DFT results

According to TPSS, KO8P3 [No. 12] has a mean electron effective mass of 0.75 electron masses. According to BLYP, Bi2IInS4 [No. 12] has a mean electron effective mass of 0.37 electron masses.